Calculated properties

MnFe4Pt4Ni (space group P4mm), Ru substituting for Fe (site 2 of 4), 12.5% Ru
functional: MS-B86bl
remark: not the ground state
electronic DOS in a window of about ±0.4 eV centered on the Fermi energy: 0.704 states/eV per atom
spin polarisation of the electronic states near the Fermi level: -28.80 %
net magnetic moment of the simulation cell (spin only): 33.13 Bohr magnetons
max. atomic spin moment ms: 3.758 Bohr magnetons

Mg2Rh2Al (space group P4/mbm, tetragonal)
functional: DFT-HSE06
electronic DOS in a window of about ±0.4 eV centered on the Fermi energy: 0.201 states/eV per atom

YbAu4 (space group C2/m, monoclinic), In substituting for Au (InAu), 1 out of 24
functional: DFT-r2SCAN
remark: doubtful: two programs disagree under PBEsol
electronic DOS in a window of about ±0.4 eV centered on the Fermi energy: 3.010 states/eV per atom

Hf3Zr2C2N3 (space group R3m, rhombohedral)
functional: DFT-PBEsol
electronic DOS in a window of about ±0.4 eV centered on the Fermi energy: 0.247 states/eV per atom

Y3PtGa3Sn2 (space group P31m, trigonal), neutral vacancy on the Sn sublattice (VSn), 27-atom host supercell
functional: DFT-HSE06
electronic DOS in a window of about ±0.4 eV centered on the Fermi energy: 0.368 states/eV per atom

L12 AuCu3, Rh substituting for Cu (RhCu), doped with 16.7% rhodium
functional: HISS
electronic DOS in a window of about ±0.4 eV centered on the Fermi energy: 0.240 states/eV per atom

Co6BSi2 (space group P-62m, hexagonal)
functional: MGGAC
electronic DOS in a window of about ±0.4 eV centered on the Fermi energy: 0.632 states/eV per atom
spin polarisation of the electronic states near the Fermi level: -60.56 %
max. atomic spin moment ms: 1.354 Bohr magnetons

IrPt5Pd4Si5 (space group C2, monoclinic), pair in the close arrangement
functional: OFR2
electronic DOS in a window of about ±0.4 eV centered on the Fermi energy: 0.332 states/eV per atom